Calculated properties

According to r2SCAN on HSE06 geometries, the complex formed by a C interstitial and an interstitial F atom in 4H-silicon carbide [P6$_{3}$mc, hexagonal] (4H polytype, charge -2, spin 1/2, about Cs symmetry, nucleus: C with 4 Si at 1.84 to 1.90 Å, 2.64 Å from the atom with the most spin, mean of 2 alike) has an integrated spin magnetization in the atom's Voronoi volume of 0.057 electrons.